Computed values

r2SCAN with HSE06 band edges gives a substitutional chlorine impurity at the oxygen site (Cl_O) in breyite (CaSiO3) (site 2i at 0.41 0.38 0.41, in the growth that favours it most) a defect formation energy ΔHD,q (q = +1, EF = EV) of -1.48 eV, a defect formation energy ΔHD,q (q = 0, EF = EV) of 3.61 eV and a defect formation energy ΔHD,q (q = -1, EF = EV) of 7.93 eV.

r2SCAN gives the (100) monoclinic InCo2Y4Ge4 surface [No. 12] (outermost layer a half layer of In, subsurface Ge) a magnetic moment within the atomic spheres of the uppermost Co atoms of 1.47 Bohr magnetons.

r2SCAN predicts that the (100) orthorhombic ZrBa2F8 surface [No. 62] (outermost layer Ba, subsurface 2 F) has an outward relaxation of surface Ba atoms relative to the slab center of -0.71 Å.

r2SCAN predicts that the (001) tetragonal Nb2GeSiSb2 surface [No. 115] (outermost layer Sb, subsurface Nb) has an outward relaxation of surface Sb atoms relative to the slab center of 0.06 Å.

r2SCAN with HSE06 band edges gives Mo on Si's site in 3C-SiC [F-43m] an emission linewidth at 300 K for electron capture by the +2 charge state of 0.43 eV.

r2SCAN+rVV10 predicts that PtTe2F [C2/m] has a monolayer EA of 5.18 eV, a monolayer thickness excluding van der Waals radii of 5.66 Å, a layer-to-layer distance in the crystal of 6.38 Å and a min. interlayer contact length of 2.97 Å.

HSE06 gives a substitutional tantalum impurity at the hafnium site (Ta_Hf) in rhombohedral HfS2 [No. 166] (remark: further charges may be stable) a (+/0) level relative to the valence band maximum of 1.45 eV and a (+/0) level's depth below the conduction band minimum of 0.33 eV.

r2SCAN+rVV10 predicts that rhombohedral IrMgBa2 [No. 160] has a theoretical monolayer bandgap Eg of 0.00 eV.

r2SCAN gives a dilute Si solute in ZrRhSn [P-62c] (remark: it replaces Sn) a ΔH_sol at saturation of 0.62 eV and a volume change ΔV of -7.7 Å³ per solute atom.

r2SCAN gives the (100) surface of LaIrGe3 [I4mm] (ending in LaIrGe3 over LaIrGe3) an outward relaxation of surface La atoms relative to the slab center of -0.20 Å, an outward relaxation of surface Ge atoms relative to the slab center of 0.14 Å and an outward relaxation of surface Ir atoms relative to the slab center of -0.19 Å.

r2SCAN with HSE06 band edges gives S vacancy in CuHg2GaS4 [I-4] (in the growth that favours it most) (remark: further charges may be stable) a defect formation energy ΔHD,q (q = +2, EF = EV) of 0.56 eV, a defect formation energy ΔHD,q (q = 0, EF = EV) of 1.29 eV, a defect formation energy ΔHD,q (q = -1, EF = EV) of 2.61 eV and a defect formation energy ΔHD,q (q = -2, EF = EV) of 3.81 eV.

r2SCAN predicts that the (0001) surface of ErPdZn [P-62m] (ending in Er3Pd over Pd2Zn3 and, on the other side, ending in Pd2Zn3 over Er3Pd) has a mean specific surface energy of 1.34 J/m2 and a mean tensile surface stress averaged over in-plane directions of 0.6 N/m.

r2SCAN with HSE06 band edges gives a substitutional carbon impurity at the indium site (C_In) in cubic InAuZr [No. 216] (in the growth that favours it most) a defect formation energy ΔHD,q (q = +1, EF = EV) of 5.54 eV, a defect formation energy ΔHD,q (q = 0, EF = EV) of 5.86 eV, a defect formation energy ΔHD,q (q = -1, EF = EV) of 6.26 eV and a defect formation energy ΔHD,q (q = -2, EF = EV) of 6.86 eV.

r2SCAN+rVV10 with HSE06 band edges predicts that a substitutional nitrogen impurity at the sulfur site (N_S) in orthorhombic SnZnBaS4 [No. 43] (site 16b at 0.03 0.38 0.63, in the growth that favours it most) has an energy of defect formation with the Fermi level at the gap centre of 3.12 eV.

r2SCAN gives the (001) surface of Ca3Pd7Si4 [C2/m] (ending in Pd over Ca) a vacuum work function of 3.18 eV.

r2SCAN with HSE06 band edges predicts that antisite bismuth on the molybdenum sublattice (Bi_Mo) in α-Mo3Bi2O12 (site 4e at 0.04 0.61 0.42) has a N_unpaired (q = +2) of 1, a N_unpaired (q = +1) of 0.00, a N_unpaired (q = 0) of 1 and a N_unpaired (q = -1) of 0.00.

r2SCAN+rVV10 gives the (40-1) monoclinic RhTa2S6 surface [No. 12] (outermost layer S, subsurface S, Ta, S and Rh) a surface formation energy of 0.34 J/m2.

r2SCAN predicts that the (111) C15 Laves phase V2Ta surface (outermost layer Ta, subsurface V and, on the other side, outermost layer 3 V, subsurface Ta) has a mean specific surface energy of 2.92 J/m2 and a mean tensile surface stress averaged over in-plane directions of 2.0 N/m.

r2SCAN with HSE06 band edges gives Rh on Zn's site in wurtzite ZnO [P63mc] a 0–0 transition energy for electron capture starting from charge state +2 of 1.41 eV, a lattice reorganization energy λ (e⁻ capture, initial q = +2) of 0.72 eV, a mean phonon energy Eph for capture of an electron by the +2 charge state of 67 meV, a classical NMP barrier (e⁻ capture, initial charge state +2) of 0.16 eV, an emission peak energy for radiative electron capture in charge state +2 of 0.69 eV and an emission linewidth at 300 K for electron capture by the +2 charge state of 0.56 eV.

r2SCAN gives the (11-2) monoclinic ScYGeO5 surface [No. 15] (outermost layer O, subsurface O and O) an occupied surface-state energy relative to the VBM of 0.18 eV and a scalar surface stress ½ Tr f (positive if tensile) of -1.1 N/m.

DD-RSH-CAM predicts that the nitrogen vacancy (V_N) in tetragonal AlGaN2 [No. 122] has a (0/-) level relative to the valence band maximum of 4.46 eV and a (0/-) level's depth below the conduction band minimum of 0.41 eV.

r2SCAN predicts that the (011) monoclinic SrGe2O5 surface [No. 15] (outermost layer O, subsurface O, O and SrO) has a surface formation energy of 1.05 J/m2.

r2SCAN gives the (0001) surface of V3AlC2 [P63/mmc] (ending in Al over V and, on the other side, ending in V over C) a mean specific surface energy of 2.42 J/m2 and a mean tensile surface stress averaged over in-plane directions of 0.4 N/m.

r2SCAN with HSE06 band edges gives a substitutional chromium impurity at the magnesium site (Cr_Mg) in cubic Zn3MgSe4 [No. 215] a 0–0 transition energy for electron capture starting from charge state +1 of 1.68 eV, a lattice reorganization energy λ (e⁻ capture, initial q = +1) of 0.31 eV, a mean phonon energy Eph for capture of an electron by the +1 charge state of 23 meV, a lower-bound Huang-Rhys factor for capture of an electron by the defect with charge +1 of 13.7, a classical NMP barrier (e⁻ capture, initial charge state +1) of 1.53 eV and an emission peak energy for radiative electron capture in charge state +1 of 1.37 eV.